mTASK run on SrSb₂O₄ in C2/m finished: m_e* = 0.84 m_0
r2SCAN+D3(BJ) run on Cu₂CdSnTeS₃ in Cm (remark: doubtful: the gap is so narrow that the bands may be inverted) finished: m_e* = 0.07 m_0
r2SCAN+D3(BJ) run on BiSbTe₃ in Cm finished: m_e* = 0.11 m_0
GGA-PBEsol run on Ba₂Sr₂Ti₂Te₃Se₅ in P1 finished: m_e* = 1.30 m_0
TASK run on AgHg₂BTe₄ in I4̄ (remark: doubtful: the gap is so narrow that the bands may be inverted) finished: m_e* = 0.03 m_0
optPBE-vdW run on SrSbBiO₆ in P312 finished: m_e* = 0.44 m_0
LDA run on Rb5CuSb2 in R-3m finished: m_e* = 0.15 m_0
MGGAC run on Be₂HgZnTe₄ in P3m1 finished: m_e* = 0.52 m_0
PBEsol+D3(BJ) run on Cd₂HgSeTe₂ in C2 finished: m_e* = 0.27 m_0
r2SCAN+rVV10 run on CdZn₄Se₄Te in Imm2 finished: m_e* = 0.11 m_0
r²SCAN run on InGa₅P₃As₃ in P3m1 finished: m_e* = 0.15 m_0
r2SCAN-L run on ordered GeSe₀.₂₅S₀.₇₅ in Pm (remark: doubtful) finished: m_e* = 0.32 m_0
r²SCAN run on PbLaKSeTe2 in Cmcm finished: m_e* = 1.38 m_0
r2SCAN+D3(BJ) run on BaSrLaTaO6 in Cm finished: m_e* = 0.92 m_0
HSE run on NaAgTiF₆ in P312 (remark: doubtful) finished: m_e* = 7.44 m_0
r²SCAN run on ScInW₂N₆ in Pm (remark: doubtful) finished: m_e* = 1.03 m_0
GGA-PBEsol run on Mg₃SSeTe in Cm finished: m_e* = 0.20 m_0
SCAN+rVV10 run on KCsLiVTe₄ in I4̄ finished: m_e* = 1.38 m_0
r2SCAN+D4 run on ordered Cs₀.₄Li₀.₆H in C2/m finished: m_e* = 0.78 m_0
r2SCAN+D3(BJ)-ATM run on LuSbO4 in C2/c finished: m_e* = 0.36 m_0
LDA run on Ca₂MgBiAs in Cmc2₁ finished: m_e* = 0.31 m_0
mBEEF run on In₂Al₄P₃As₃ in P3m1 finished: m_e* = 0.35 m_0
GGA-PBEsol run on ordered Cs₀.₅K₀.₅H in R3m finished: m_e* = 0.44 m_0
mTASK run on RbLiWO4 in I-4 finished: m_e* = 4.14 m_0
r2SCAN+rVV10 run on CaSc2TiO6 in R-3 (remark: doubtful) finished: m_e* = 3.48 m_0
r²SCAN run on Na₂AgTlBr₆ in R3 finished: m_e* = 0.46 m_0
revTPSS run on Cs₂KH₆N₃ in Cm finished: m_e* = 0.43 m_0
LDA run on BiRhBr₆ in C2 finished: m_e* = 0.94 m_0
r2SCAN+D3(BJ) run on In2S2BrI in Pmm2 (remark: doubtful) finished: m_e* = 0.80 m_0
r²SCAN run on SrSnBr6 in Fm-3m finished: m_e* = 0.36 m_0
r²SCAN run on LuAl2GaN4 in Pmm2 finished: m_e* = 0.48 m_0
HSE run on K₃BrCl₂F₆ in C2/m finished: m_e* = 1.02 m_0